Simulation summary

r2SCAN+rVV10 gives a gain peak (mostly the symmetric C-H stretch of CH3 bonded to N) in the infrared difference spectrum (after less before, reacting groups only, field normal to the surface, 20 cm-1 line width) of the step O-H* + (O)2Hf(NEtMe)2* → (O)3Hf(NEtMe)* + HNEtMe (earlier: Hf(NEtMe)4 binds at O-H and loses NEtMe as HNEtMe, then the grafted group loses NEtMe as HNEtMe to another O-H) on amorphous SiO2 with 4.1 OH per nm² (1.5 nm² cell) (remark: such values missed their lab check in r2SCAN+rVV10; one small patch, and a learned potential made the glass; the product may have lower forms) a harmonic wavenumber of 2974 cm-1.
r2SCAN+rVV10 gives a loss peak (mostly the scissor of NH2 bonded to Si) in the infrared difference spectrum (after less before, reacting groups only, field normal to the surface, 20 cm-1 line width) of the step N-H* + HfBr4 → N-HfBr3* + HBr on β-Si3N4(0001) surface terminated with 6.0 NH2 and 6.0 NH per nm² (A_cell = 1.5 nm²) (remark: such values missed their lab check in r2SCAN+rVV10; the product may have lower forms) a harmonic wavenumber of 1537 cm-1.